Simulation summary

YSi2 (P6/mmm) was studied in r2SCAN meta-GGA (remark: doubtful: it includes the strain energy of another functional's geometry), where its enthalpy of formation equals -0.6 eV/atom.